DFT results

r²SCAN gives the silicon-nitrogen pair (SiHf–NO) in monoclinic hafnium oxide in P21/c (charge -1, on the O site with 4 Hf at 2.14 to 2.25 Å, atom: N with 1 Si at 1.76 Å and 3 Hf at 2.22 to 2.30 Å, part of the defect) a ground-state partial charge on nitrogen from Bader analysis of -1.93 e.